PBE gives a nanosheet of ordered W0.5Mo0.5SSe (-0.8% biaxial strain in its plane) a valence band maximum below the vacuum level of 5.44 eV.
PBE gives a nanosheet of germanium selenide (-2% uniaxial strain in its plane, at right angles to a shortest lattice vector) a valence band maximum below the vacuum level of 4.20 eV.
PBEsol gives a nanosheet of BiSbSe3 a valence band maximum below the vacuum level of 5.57 eV.
LDA gives a nanosheet of NbReS4 (+2.4% biaxial strain in its plane) a valence band maximum below the vacuum level of 5.82 eV.
PBE0@PBE predicts that a nanosheet of AuHO2 (+1.5% uniaxial strain along a shortest lattice vector) (remark: doubtful) has a valence band maximum below the vacuum level of 7.99 eV.
LDA predicts that a nanosheet of gallium selenide (-1% biaxial strain in its plane) has a valence band maximum below the vacuum level of 6.09 eV.
HSE06@PBE gives a nanosheet of BiSbSTe2 (+1.5% biaxial strain in its plane) (remark: doubtful) a valence band maximum below the vacuum level of 5.51 eV.
r2SCAN gives a sheet of InS (+0.5% biaxial strain in its plane) a valence band maximum below the vacuum level of 5.97 eV.
HSEsol predicts that a sheet of TiS2 has a valence band maximum below the vacuum level of 6.23 eV.
PBE0 predicts that a nanosheet of ordered W0.5Mo0.5Te2 has a valence band maximum below the vacuum level of 5.44 eV.
vdW-DF2 gives a nanosheet of lead sulfide a valence band maximum below the vacuum level of 4.70 eV.
PBEsol predicts that a nanosheet of titanium dibromide (-1.2% uniaxial strain along a shortest lattice vector) has a valence band maximum below the vacuum level of 4.35 eV.
HSE06@PBE gives a sheet of GeSb2S4 (remark: doubtful) a valence band maximum below the vacuum level of 5.21 eV.
PBEsol predicts that a nanosheet of VReS4 has a valence band maximum below the vacuum level of 5.69 eV.
rev-vdW-DF2 predicts that a sheet of InGaSe2 (remark: doubtful) has a valence band maximum below the vacuum level of 6.17 eV.
PBEsol predicts that a nanosheet of CaH2O2 (+1.5% biaxial strain in its plane) has a valence band maximum below the vacuum level of 4.69 eV.
r2SCAN gives a nanosheet of PtZrTiS6 (+3% biaxial strain in its plane) a valence band maximum below the vacuum level of 6.71 eV.
PBEsol predicts that a nanosheet of chromium(III) oxychloride has a valence band maximum below the vacuum level of 5.37 eV.
HSEsol gives a sheet of SnPtS2Se2 (remark: doubtful) a valence band maximum below the vacuum level of 6.56 eV.
LDA gives a sheet of PtO2 a valence band maximum below the vacuum level of 7.05 eV.
PBEsol gives a nanosheet of ordered PtSe0.25S1.75 (+2% biaxial strain in its plane) (remark: doubtful) a valence band maximum below the vacuum level of 6.31 eV.
LAK predicts that a nanosheet of silicon phosphide (-2% biaxial strain in its plane) has a valence band maximum below the vacuum level of 6.17 eV.
HSE06 gives a nanosheet of CdTiCl6 (+2.4% biaxial strain in its plane) a valence band maximum below the vacuum level of 8.78 eV.
LDA predicts that a nanosheet of PbHgSe2 (remark: doubtful) has a valence band maximum below the vacuum level of 5.71 eV.
LDA predicts that a nanosheet of ordered In0.5Ga0.5Te has a valence band maximum below the vacuum level of 5.59 eV.
HSEsol predicts that a sheet of AgBiPCl (-1% biaxial strain in its plane) (remark: doubtful) has a valence band maximum below the vacuum level of 4.45 eV.
r2SCAN predicts that a nanosheet of ordered MgCl0.5Br1.5 has a valence band maximum below the vacuum level of 7.78 eV.
r2SCAN gives a nanosheet of molybdenum ditelluride a valence band maximum below the vacuum level of 5.00 eV.
PBEsol predicts that a nanosheet of ZrSSe (remark: doubtful) has a valence band maximum below the vacuum level of 5.74 eV.
LDA predicts that a nanosheet of tin disulfide has a valence band maximum below the vacuum level of 6.91 eV.
PBEsol+SOC gives a nanosheet of ordered GaSe0.5S0.5 (remark: doubtful) a valence band maximum below the vacuum level of 6.12 eV.
HSE06 predicts that a nanosheet of boron antimonide (+2.4% biaxial strain in its plane) has a valence band maximum below the vacuum level of 4.85 eV.